Calculated properties

Within mBEEF, hexagonal TaW3Se6Te2 [P-6m2] (remark: doubtful: it includes the strain energy of another functional's geometry) is found to have a formation energy of -0.4 eV/atom.